| compound | symmetry | theory | refractive index in the long-wavelength limit | high-frequency dielectric constant | refractive index at a wavelength of 589 nm | birefringence Δn at long wavelengths | Δn at 589 nm | Vd |
|---|---|---|---|---|---|---|---|---|
| Ca2MnI6 | R-3 | r2SCAN+U+rVV10 shifted to the HSE06 gap | 2.01 | 4.03 | 2.07 | 0.029 | 0.034 | 22 |